Calculated properties

compound	space group	case	theory	result
ScRu3C	Pm-3m	(110) surface, ending in ScRuC over 2 Ru and, on the other side, ending in 2 Ru over ScRuC	DFT (r2SCAN)	mean surface energy γ 2.67 J/m^2; mean tensile surface stress τ (in-plane average) 1.8 N/m
magnesium tungsten oxide(001) surface	P2/c	terminated by O over O and MgW, from the bulk band edges	DFT (r2SCAN)	E_vac − E_CBM 4.52 eV